Calculated properties

| Compound | Space group | Theory | Remark | Net moment [μB per atom] |
|---|---|---|---|---|
| AgBi2Te4 | P-3m1 | r²SCAN+rVV10 | - | 0.00 |
| monoclinic RbCa2Mo2O8(OH)·H2O | Cc | HSE06 hybrid DFT | - | 0.00 |
| rhombohedral InNaSe2 | R-3m | r2SCAN meta-GGA | - | 0.00 |
| monoclinic Ge2OSSr6 | P2_1/c | r2SCAN meta-GGA | - | 0.00 |
| tetragonal Al2La8N5SrTh | P4/mmm | r2SCAN meta-GGA | the magnetic order is undecided | 0.04 |
| Ra4P2S | I-42d | r²SCAN+rVV10 | - | 0.00 |
| RbTi5O8 | Pm | r2SCAN meta-GGA | the magnetic order is undecided | 0.07 |
| Nb2Ag2Hg7Pb5S4 | P-3m1 | r2SCAN meta-GGA | - | 0.00 |
| tetragonal GaO4Ta | I4_1md | PBE0 | - | 0.00 |
| tetragonal Ac2O4Zn | P4_2/ncm | HSE06 hybrid DFT | - | 0.00 |
| tetragonal AsI5Rb2 | I4mm | r²SCAN+rVV10 | - | 0.00 |
| triclinic Hg11NaO18RuZn5 | P1 | r2SCAN meta-GGA | the magnetic order is undecided | 0.03 |
| monoclinic O15Se8 | C2 | r2SCAN meta-GGA | - | 0.00 |
| monoclinic AgRa6S5 | P2_1/m | r²SCAN+rVV10 | - | 0.00 |
| tetragonal GaLiPd2 | P4/mmm | r2SCAN meta-GGA | - | 0.00 |
| orthorhombic C2CeCo | Amm2 | r2SCAN meta-GGA | - | 0.00 |
| orthorhombic GeTe | Pnma | r²SCAN+rVV10 | - | 0.00 |
| monoclinic As2KLiMnO6 | P2_1 | r²SCANh | - | 0.00 |
| monoclinic S3SeSi2 | P2_1/c | r2SCAN meta-GGA | - | 0.00 |
| ThHf2N2 | R-3m | r2SCAN meta-GGA | - | 0.00 |
| Zr3NiBi7 | Pnma | r2SCAN meta-GGA | - | 0.00 |
| Ni16Si7PoO32 | P-43m | r²SCAN+U | - | 0.00 |
| triclinic IrPt6Ru7Sc13Si | P1 | r2SCAN meta-GGA | - | 0.00 |
| tetragonal Co11Fe7 | P4/mmm | r2SCAN meta-GGA | - | 2.25 |